First-principles data

Hf2VB6 (space group No. 166) / TPSS (remark: doubtful: it includes the strain energy of another functional's geometry) / energy of mixing from HfB2 and VB2 in the P6/mmm structure 68.09 meV/atom
HfV2B6 (space group No. 166) / WC (remark: doubtful: it includes the strain energy of another functional's geometry) / energy of mixing from HfB2 and VB2 in the P6/mmm structure 79.13 meV/atom